Computed values

| compound | functional | threshold voltage [V] | channel charge [10¹²/cm²] |
|---|---|---|---|
| TiN on 2.1 nm HfO2 and 0.5 nm SiO2, oxygen plane with 1 N, contact plane with 4 Hf, second plane with 2 vacant | drift-diffusion with the PBEsol/HSE06 barrier | -0.203 | 16.6 |